SiGe₃O₈ (space group Immm), neutral Ge vacancy (site 1 of 2), 36-atom cell / PBE / avg. 1NN radial relaxation around the defect (+ outward, − inward): 0.079 Å / max. displacement of host atoms: 0.141 Å
bismuth oxyselenide (space group I4/mmm), neutral Se on the Bi site, 25-atom cell / PBEsol / avg. 1NN radial relaxation around the defect (+ outward, − inward): -0.047 Å / max. displacement of host atoms: 0.179 Å
PtZrTa₂Se₈ (space group C2) / LDA / near-Fermi-level density of states (DOS, window half-width ≈ 0.4 eV): 0.518 states/eV per atom
InGaSbBi(112̄0) surface (space group R3m), 6.8 Å film / LDA / E_surf: 0.5 J/m2